Calculated properties

GGA-PBEsol predicts that hcp yttrium (No. 194) has a mass density of 4.707 g cm⁻³, an avg. NN distance rNN of 3.484 angstrom, a lattice parameter a of 3.598 angstrom, a unit-cell edge length c of 5.594 angstrom and an avg. NN distance at the Y site (12 neighbors) of 3.541 angstrom. In the lab, it shows a density of 4.46 g/cm³ (hexagonal, 298 K) and a = 3.65, c = 5.73 Å (hcp, 298 K). GGA-PBEsol predicts that rock-salt yttrium monoarsenide (No. 225) (-4.5% biaxial strain parallel to (001)) has a mass density of 6.213 g cm⁻³, an avg. NN distance rNN of 2.745 angstrom, a shortest Y–neighbor distance in the first coordination shell of 2.745 angstrom, a maximum first-shell Y–neighbour separation r_max of 2.905 angstrom and an out-of-plane strain normal to (001) of 1.079 %. As measured, unstrained YAs (Fm-3m) has a density of 5.59 g/cm³ (298 K). GGA-PBEsol predicts that c-boron monoarsenide (+1.2% biaxial strain parallel to (001)) has a mass density of 5.122 g cm⁻³, an avg. NN distance rNN of 2.082 angstrom, a shortest B–neighbor distance in the first coordination shell of 2.082 angstrom, a maximum first-shell B–neighbour separation r_max of 2.082 angstrom and an out-of-plane strain normal to (001) of -0.633 %. Experiment gives unstrained BAs (F-43m) a density of 5.22 g/cm³. GGA-PBEsol predicts that CsCl-type CaCd has a mass density of 4.722 g cm⁻³, an avg. NN distance rNN of 3.266 angstrom, a lattice parameter a of 3.771 angstrom and an avg. NN distance at the Ca site (8 neighbors) of 3.266 angstrom. When it is measured, a = 3.83 Å (bcc). GGA-PBEsol gives NiPtAl2 (No. 123) a mass density of 9.714 g cm⁻³, an avg. NN distance rNN of 2.582 angstrom, a Ni–neighbour distance averaged over the 8 closest atoms of 2.582 angstrom and a Pt–neighbour distance averaged over the 8 closest atoms of 2.582 angstrom. GGA-PBEsol predicts that PtCuAl (No. 156) has a mass density of 11.44 g cm⁻³, an avg. NN distance rNN of 2.544 angstrom, a lattice parameter a of 2.804 angstrom, a unit-cell edge length c of 6.090 angstrom and an avg. NN distance at the Pt site (12 neighbors) of 2.718 angstrom. GGA-PBEsol gives Ti2MoAl5 (No. 123) a mass density of 4.425 g cm⁻³, an avg. NN distance rNN of 2.737 angstrom, a lattice parameter a of 3.871 angstrom, a unit-cell edge length c of 8.178 angstrom and an avg. NN distance at the Mo site (12 neighbors) of 2.776 angstrom. r²SCAN predicts that SnCN2 (No. 166) has a mass density of 4.064 g cm⁻³, an avg. NN distance rNN of 1.568 angstrom, a lattice parameter a of 3.857 angstrom, a unit-cell edge length c of 15.11 angstrom and an avg. NN distance at the Sn site (6 neighbors) of 2.570 angstrom. r²SCAN gives β-cristobalite-type germanium(IV) oxide (No. 122) a mass density of 3.604 g cm⁻³, an avg. NN distance rNN of 1.748 angstrom, a lattice parameter a of 5.059 angstrom, a unit-cell edge length c of 7.534 angstrom and an avg. NN distance at the Ge site (4 neighbors) of 1.748 angstrom. Experiment gives GeO2 (phase not stated) a density of 4.228 g/cm³ (298 K). GGA-PBEsol predicts that zinc-blende aluminium nitride has a mass density of 3.245 g cm⁻³, an avg. NN distance rNN of 1.896 angstrom, a lattice parameter a of 4.378 angstrom and an avg. NN distance at the N site (4 neighbors) of 1.896 angstrom. In experiments on it, a = 4.38 Å (zincblende, 298 K). In experiments on AlN (wurtzite, P63mc), the density is 3.25 g/cm³ (300 K). GGA-PBEsol gives La3YS4 (No. 221) a mass density of 5.598 g cm⁻³, an avg. NN distance rNN of 2.864 angstrom, a lattice parameter a of 5.729 angstrom, a La–neighbour distance averaged over the 6 closest atoms of 2.864 angstrom and an Y–neighbour distance averaged over the 6 closest atoms of 2.864 angstrom. r²SCAN gives TaTiC2 (P-6m2) a mass density of 8.360 g cm⁻³, an avg. NN distance rNN of 2.110 angstrom, a lattice parameter a of 3.654 angstrom, a unit-cell edge length c of 4.343 angstrom and an avg. NN distance at the Ti site (5 neighbors) of 2.134 angstrom. GGA-PBEsol gives HfZr2AlN4 (No. 119) a mass density of 8.338 g cm⁻³, an avg. NN distance rNN of 2.134 angstrom, a lattice parameter a of 4.471 angstrom, a unit-cell edge length c of 8.847 angstrom and an avg. NN distance at the Al site (6 neighbors) of 2.160 angstrom. GGA-PBEsol predicts that rock-salt zinc monoxide (No. 225) has a mass density of 6.956 g cm⁻³, an avg. NN distance rNN of 2.134 angstrom, a lattice parameter a of 4.267 angstrom and a shortest distance between zinc and a neighbouring atom of 2.134 angstrom. Experiment gives ZnO (Fm-3m) a density of 6.91 g/cm³ (rock salt) and a = 4.275 Å (rocksalt, powder, 298 K, quenched to 1 bar, X-ray diffraction). r²SCAN gives WSiAs (No. 129) a mass density of 10.30 g cm⁻³, an avg. NN distance rNN of 2.565 angstrom, a lattice parameter a of 3.472 angstrom, a unit-cell edge length c of 7.675 angstrom and an avg. NN distance at the W site (9 neighbors) of 2.644 angstrom. r²SCAN gives TiAlN2 (No. 129) a mass density of 4.777 g cm⁻³, an avg. NN distance rNN of 2.021 angstrom, a lattice parameter a of 2.920 angstrom, a unit-cell edge length c of 8.388 angstrom and an avg. NN distance at the Ti site (6 neighbors) of 2.108 angstrom.